Computed values

Calculations on Ba5Sn2P6 [Pbam] with r2SCAN+rVV10 yield a bulk modulus of 43 GPa.

With r2SCAN+rVV10, we obtain for NaBaP [P-62m] a bulk modulus of 37 GPa.

With r2SCAN+rVV10, we obtain for As4S5 [P21/m] a bulk modulus of 14 GPa.

With r2SCAN, we obtain for Ir2TiSn [I4/mmm] a bulk modulus of 237 GPa.

Calculations on Y<sub>13</sub>La<sub>3</sub>O<sub>24</sub> [C2] with r2SCAN yield a bulk modulus of 141 GPa.

Calculations on MnBi<sub>2</sub>Te<sub>4</sub> [C2/m] with r2SCAN+rVV10 yield a bulk modulus of 31 GPa.

Calculations on SnBa<sub>3</sub>O<sub>5</sub> [I4/mcm] with r2SCAN yield a bulk modulus of 68 GPa.

Calculations on ErTlTe<sub>2</sub> [R-3m] with r2SCAN+rVV10 yield a bulk modulus of 37 GPa.

Calculations on Al<sub>8</sub>Rh<sub>2</sub>Ge [C2/m] with r2SCAN yield a bulk modulus of 122 GPa.

Calculations on WCu<sub>6</sub>SiS<sub>8</sub> [P6<sub>3</sub>mc] with r2SCAN yield a bulk modulus of 68 GPa.

With r2SCAN, we obtain for Ir2Zn2B [Cmcm] a bulk modulus of 217 GPa.

Calculations on Ca<sub>3</sub>BN<sub>2</sub>I<sub>3</sub> [R32] with r2SCAN+rVV10 yield a bulk modulus of 26 GPa.